| compound | space group | system | lab value | method | calculated energy band gap [eV] |
|---|---|---|---|---|---|
| MgSnO₃ (magnesium metastannate) | R-3c, no. 167 | - | MgSnO3 (phase not stated): optical gap = 3.38 eV (film, direct allowed, spray-deposited from 1:1 Mg:Sn solution, annealed at 500 C, Tauc plot) | DSH | 5.21 |
| Ta₂TiSi₃C₆ | P3m1, no. 156 | +2.4% shear strain between [0001] and [11-20] | - | r2SCAN | 0.00 |